Task: estimate the r²SCAN result for Hf replacing Y (HfY) in bixbyite yttrium oxide (defect charge -1, Y site with CN = 6, host d(Y–O) = 2.25–2.33 Å) (remark: such values missed their lab check).
Answer: initial-state O 1s binding-energy shift from the perfect crystal (one atom 4.3 Å from the defect's centre) -0.43 eV and initial-state O 1s binding-energy shift from the perfect crystal (one atom 5.4 Å from the defect's centre) -0.39 eV

Task: estimate the r²SCAN result for Ta replacing Hf neighboring an interstitial N atom (Ta<sub>Hf</sub>–N<sub>i</sub>) in baddeleyite-type hafnium oxide (defect charge 0, O site with CN = 3, host d(O–Hf) = 2.04–2.14 Å) (remark: such values missed their lab check).
Answer: initial-state O 1s binding-energy shift from the perfect crystal (one atom 1.0 Å from the defect's centre) 1.54 eV, initial-state O 1s binding-energy shift from the perfect crystal (one atom 2.2 Å from the defect's centre) -0.07 eV, initial-state O 1s binding-energy shift from the perfect crystal (one atom 2.3 Å from the defect's centre) 0.35 eV, initial-state O 1s binding-energy shift from the perfect crystal (one atom 2.6 Å from the defect's centre) 0.19 eV, initial-state O 1s binding-energy shift from the perfect crystal (one atom 2.7 Å from the defect's centre) 0.19 eV and initial-state O 1s binding-energy shift from the perfect crystal (one atom 2.9 Å from the defect's centre) 0.21 eV